Calculated properties

Crystal	Symmetry	Case	Method	Remark	Result
otherwise hydrogen-covered germanium (110) face	-	band of the bend of SiH bonded to two Cl and Ge (the lower in wavenumber of 2 such; one mode per cell) at the reacting site after the step SiH2Cl2(g) → SiHCl2* + H* (at two bonded surface atoms (bare Ge and bare Ge)), 1.4 nm² per periodic cell	PBEsol	not checked against measurements; the product may have lower forms	IR intensity per cell from the dynamic dipole normal to the surface 53 km/mol
a shorted capacitor of wurtzite Al0.67Sc0.33N (0001) between Al(111) electrodes	-	8 cation planes thick, ordered alloy with zigzag chains of the rarer cation, fcc Al strained to fit the film, abrupt single-domain model, with 1/3 F added for each outermost cation at its top interface	LDA on r2SCAN+rVV10 geometries	not checked against measurements; an electrode reconstructed; such voltages were far off in lab checks, mostly with the wrong sign	built-in potential difference at zero D field (electron SBH, top minus bottom) 0.27 V
amorphous ZrO2 on amorphous Al2O3	-	Zr atom (bonded to 5 O at 1.99 to 2.32 Å; 2.3 Å from the defect's centre; 2.0 Å into the amorphous ZrO2 from the interface) at an O vacancy (charge +2; 3.1 Å into the amorphous ZrO2 from the interface) in a stack	HSE06	one small model of the interface; includes a wider rearrangement of the stack	ground-state IAO charge of Zr 1.66 e
the gas-phase reaction TiCl3(acac) → TiCl2(acac) + Cl	-	acac: acetylacetonato	a collision-limit estimate on ωB97M-V//PBE0-D3(BJ)	not checked against measurements	maximum possible log10 k∞ at 200 °C, k∞ in s⁻¹ -13.9; maximum possible log10 k∞ at 300 °C, k∞ in s⁻¹ -8.5; maximum possible log10 k∞ at 400 °C, k∞ in s⁻¹ -4.8
Pt (111), bare	-	reaction SiMe3(NMe2) → C5H14NSi* + H* (by C-H scission; SiMe3(NMe2) = (dimethylamino)trimethylsilane), in-plane cell area 1.07 nm²	optB88-vdW//r2SCAN+rVV10	not checked against measurements; its electronic state is in doubt	ΔE_rxn (separated reactants → adsorbed products) -1.45 eV
gas-phase reaction SeEtCl → SeCl + Et	-	-	a collision-limit estimate on r2SCAN-D4//PBE0-D3(BJ)	not checked against measurements	maximum possible log10 k∞ at 200 °C, k∞ in s⁻¹ -7.5; maximum possible log10 k∞ at 300 °C, k∞ in s⁻¹ -2.9; maximum possible log10 k∞ at 400 °C, k∞ in s⁻¹ 0.2
gas-phase reaction Ti(iBu)(NMe2)3 → TiH(NMe2)3 + Me2C=CH2	-	-	transition-state theory on CCSD(T)//PBE0-D3(BJ)	not checked against measurements	decadic logarithm of k∞ in s⁻¹ at a temperature of 200 °C -2.4; decadic logarithm of k∞ in s⁻¹ at a temperature of 300 °C 0.3; decadic logarithm of k∞ in s⁻¹ at a temperature of 400 °C 2.2
O at the Σ9 (111)/(-1-15)[1-10] asymmetric tilt grain boundary in fcc Cu	-	1.0 solute atoms per nm²	RPBE	the same calculation in r2SCAN missed its lab check; a lower structure may exist	minimum segregation energy over all sites, relative to the most stable bulk Cu site (negative if bound) -0.72 eV
layer of surface-bound CH₃C on (131)-oriented C54-TiSi₂ with silicon–titanium termination (unit cell with a < b < c)	-	slab cell with a surface area of 1.11 nm²	rev-vdW-DF2	a forced packing, past saturation	φ (coverage 10.9 nm⁻²) 3.56 eV; average QTAIM (Bader) charge per adsorbate at 10.9 nm⁻² -1.63 e
CH₃CH₂CH₂* → CH₃CH₂CH* + H* on Co/Si-terminated CoSi(100)	-	-	optB88-vdW//rev-vdW-DF2	not checked against measurements	reaction energy for separately adsorbed reactants and products 0.46 eV
asymmetric (5̄ 3̄ 4)/(3̄ 2 1) grain boundary (misorientation 31°) in θ-CuAl₂ decorated with C interstitials	-	MLFF-screened site, rank 3 out of 95 counting from the most stable, areal solute concentration 0.91 atoms/nm²	r²SCAN	not checked against measurements	segregation energy relative to the most stable site in bulk CuAl₂ (negative if bound) -0.39 eV
rutile-structured TiO₂ with 2 aluminum substituted for titanium and 1 missing oxygen atom per 8 formula units	-	lowest arrangement found, (101) film strained 50% of the way to the lattice of IrO2, space group P1	PBEsol	not checked against measurements	strain energy relative to the unstrained cell 0.9 meV per formula unit; average in-plane normal stress (positive in tension) -0.3 GPa; in-plane epitaxial strain applied through basal lattice constant a (positive for tension) -0.83 %; in-plane epitaxial strain applied through c (positive for tension) 3.51 %
bare W(110)	-	Si atom (bonded to 3 C and Cl) of intact adsorbed SiMe3Cl, coverage 0.88 per nm²	r2SCAN ΔSCF on r2SCAN+rVV10 geometries	not checked against measurements; at best metastable, as a reacted form is lower; a charge-transfer final state, so the main line may lie higher	work-function-corrected Si 2p3/2 BE shift (adsorbate-free surface Φ added) relative to Si bonded to 3 C and Cl in gas-phase TMSCl -0.58 eV; final-state (screening) part of the Si 2p3/2 shift (relative to Si bonded to 3 C and Cl in gaseous SiMe3Cl, after adding the adsorbate-free surface's work function) -2.03 eV
α-cristobalite SiO₂(101) with a single-silanol density of 4.9 nm⁻²	-	band of the O-H stretch of hydrogen-bonded OH bonded to Si (the higher in wavenumber of 2 such; one mode per cell) at the reacting site after the step O-H* + SiMe2(NMe2)2 → O-SiMe(NMe2)2* + CH4, 1.6 nm² per periodic cell	PBEsol	not checked against measurements; the product may have lower forms	IR intensity per cell from the dynamic dipole normal to the surface 0.5 km/mol
magnesium aluminate spinel	Fd3̄m	Li replacing Mg, dopant-favourable growth limit, (Δμ_Li, Δμ_Mg) = (-2.97, -4.97) eV with respect to the elements	r2SCAN with HSE06 band edges	not checked against measurements	ΔE_f(q = -1) with the Fermi energy at the VBM 3.49 eV; formation energy with the Fermi level at midgap -0.10 eV
4H-SiC	P63mc	O on C's site next to interstitial H, 4H polytype, charge 0, spin 1/2, on the quasi-cubic site of C, about C1 symmetry, nucleus: Si with 4 C at 1.88 to 1.89 Å, 3.05 Å from the atom with the most spin	r2SCAN on HSE06 geometries	this charge is never the stable one	net unpaired spin inside the atomic Voronoi polyhedron 0.011 electrons
second transition state in the aqueous oxidation of the Si-Ge bond of SiH2F-GeH3 (a cluster model of SiGe) by peracetic acid	-	3 further explicit waters, etchant at 1 mol/L, multistep oxidation; at this point: Si-O forms, Ge-O forms, Si-Ge breaks and O-O breaks	ωB97M-V/SMD//B3LYP-D4	-	Wiberg bond order (WBO) of the silicon–germanium bond to the leaving group 0.71; intrinsic atomic orbital partial charge on the central silicon atom 1.05 e; net atomic charge of the leaving Ge from IAO population analysis 0.20 e; Wiberg bond order (WBO) of the forming silicon–oxygen bond 0.05
gas-phase dissociative electron attachment e⁻ + ZnEt2(NH3) → ZnEt(NH3) + C2H5⁻	-	-	B2GP-PLYP-D3(BJ)//ωB97X-D3(BJ)	not checked against measurements	thermodynamic energy threshold E_thr at 0 K 3.17 eV
gas-phase dissociation GeMe3(SMe) → GeMe3 + SMe	-	-	ωB97M-V//ωB97X-D3(BJ)	not checked against measurements	BDE at 0 K 3.37 eV
vacancy-compensated Sr-doped Pca2₁ Hf₀.₅Zr₀.₅O₂, Sr on 3.12% of cation sites and vacancies on 1.56% of O sites	-	zero stress, single Zr₁₆Hf₁₅SrO₆₃ SQS cell, homogeneous polarization switching with polar and spacer layers interchanged	HSE06 on r2SCAN+rVV10 geometries	-	calculated electronic band gap (at the transition state) 5.4 eV
wurtzite GaN co-doped with Mg (4.17% of cation sites) and Hf (4.17% of cation sites)	-	zero pressure, one Ga₄₄Mg₂Hf₂N₄₈ SQS	r²SCAN	not checked against measurements	low-frequency dielectric constant for E ⊥ c, clamped cell 9.73; static dielectric tensor component ε_33 at fixed strain 10.99
aqueous reaction Si(NH₂)(OH)₂-NHSiH₃ + HF₂⁻ (Si–N scission, SiN_x cluster model)	-	microsolvated by 3 extra waters, 1 mol/L etchant, associative route	r2SCAN-D4/SMD//B3LYP-D4	this method missed its lab check; in ωB97M-V/SMD it lies below a neighboring minimum, so is no barrier from that side	ΔG of TS2 vs. separated reactants (H transfer, 25 °C) 5.3 kJ/mol; Gibbs free energy change at 25 °C from the isolated reactants to the third transition state (transfer of hydrogen) 4.7 kJ/mol
ion-pair production in the gas phase (e + ScI₂ → ScI⁺ + I⁻ + e)	-	-	CCSD(T)//ωB97X-D3(BJ)	not checked against measurements	thermodynamic energy threshold E_thr at 0 K 7.15 eV
Fe	Im-3m	C migration by the interstitial mechanism, ferromagnetic, under 1 bar each of CH4 and H2, as if the solution stayed dilute and no compound formed	r2SCAN + harmonic transition-state theory on rescaled RPBE geometries and vibrations	the same calculation in RPBE missed its lab check on diffusivities; this functional tends to overestimate metals' moments; beyond the dilute limit, so only a formal value	log10 permeability in atoms/(m·s) at 800 °C 16.6